Computed values

| Compound | Symmetry | Theory | net magnetic moment μ [μB/atom] |
|---|---|---|---|
| BeLiO<sub>4</sub>Ta | Pnma, #62 | HSE | 0.00 |